DFT (PBEsol) run on Fe2ZnSe4 in C2/m, No. 12 (remark: without LO-TO splitting) finished: highest phonon wavenumber at q = 0 (without LO–TO splitting) = 262 cm⁻¹
MS1 run on NiRu2HfGe2 in P-4m2, No. 115 finished: electronic DOS in a window of about ±0.2 eV centered on the Fermi energy = 0.378 states/eV per atom
HSE06 hybrid DFT run on NiLuC2 in P4/nmm, No. 129 finished: formation energy from the elements = -0.3 eV per atom
mBJ run on V2Mg3O8 in Cmce, No. 64 finished: theoretical minimum direct band gap = 3.886 eV [measured: optical gap = 3.85 eV (fundamental absorption boundary, optical absorption)]
DFT-LDA run on Ni3Ir4V in I4/mmm, No. 139 finished: electronic DOS in a window of about ±0.2 eV centered on the Fermi energy = 1.172 states/eV per atom
DFT (PBEsol) run on Au3Ba6Sb2As in C2/c, No. 15 finished: cell volume per atom = 32 Å³ per atom
DFT (PBEsol) run on WFeSr2O6 in Fm-3m, No. 225, FM finished: formation energy from the elements = -2.4 eV per atom
PET-OMat-S (machine-learned potential) run on Nb6Pd7 in R-3m finished: formation energy from the elements = -0.2 eV per atom